Computed values

* Cs2MoBr2Cl4 (space group #139): HSE06 largest magnitude of the magnetisation integrated over one Mo-centred atomic sphere 1.39 μ_B